Calculated properties

compound & space group & method & result \\
\hline
trigonal Ag3Co(CN)6 & P-31m & DFT-r2SCAN & clamped-ion dielectric permittivity ε(∞) 3.25; lowest zone-centre optical mode frequency 41 1/cm; highest zone-centre vibrational frequency including the LO shift 2266 1/cm \\
hexagonal NaLi2F3 & P-62m & DFT-r2SCAN & clamped-ion dielectric permittivity ε(∞) 1.74 \\
cubic CsGaO2 & Fd-3m & DFT-r2SCAN & clamped-ion dielectric permittivity ε(∞) 3.22; lowest optic-mode frequency ω_opt,min -137 1/cm; highest zone-centre vibrational frequency including the LO shift 898 1/cm \\
orthorhombic Rb5LaO4 & Pmmn & DFT-r2SCAN & clamped-ion dielectric permittivity ε(∞) 2.92; lowest optic-mode frequency ω_opt,min 38 1/cm; phonon ω_max 498 1/cm \\
double perovskite Sr2NdTaO6 & - & DFT-r2SCAN & clamped-ion dielectric permittivity ε(∞) 4.11; lowest optic-mode frequency ω_opt,min 77 1/cm; highest zone-centre vibrational frequency including the LO shift 780 1/cm; highest principal index of refraction 2.03; max. principal BEC of Ta 6.93 e \\
tetragonal LiLaTiO4 & P4/nmm & DFT-r2SCAN & clamped-ion dielectric permittivity ε(∞) 4.58; lowest optic-mode frequency ω_opt,min 76 1/cm; highest zone-centre vibrational frequency including the LO shift 885 1/cm; Li vibrational wavenumber (in phase with its own images) 391 1/cm \\
orthorhombic MgCdF4 & Cmc21 & DFT-r2SCAN & clamped-ion dielectric permittivity ε(∞) 2.32; lowest zone-centre optical mode frequency 59 1/cm; highest zone-centre vibrational frequency including the LO shift 662 1/cm; mean wavenumber of the polar vibrational modes 79 1/cm \\
tetragonal TlBaI3 & P4/nmm & DFT-r2SCAN & clamped-ion dielectric permittivity ε(∞) 4.38 \\
rhombohedral SrUO4 & R-3m & DFT-r2SCAN & clamped-ion dielectric permittivity ε(∞) 5.63; lowest zone-centre optical mode frequency 126 1/cm; highest zone-centre vibrational frequency including the LO shift 751 1/cm; mean wavenumber of the polar vibrational modes 257 1/cm \\
tetragonal LiYO2 & - & DFT-r2SCAN & clamped-ion dielectric permittivity ε(∞) 3.53; lowest optic-mode frequency ω_opt,min -57 1/cm; highest zone-centre vibrational frequency including the LO shift 696 1/cm \\
NaCaLaN2 & P3m1 & DFT-r2SCAN & clamped-ion dielectric permittivity ε(∞) 6.38 \\
monoclinic ZrCl3 & C2/m & DFT-r2SCAN & clamped-ion dielectric permittivity ε(∞) 4.38 \\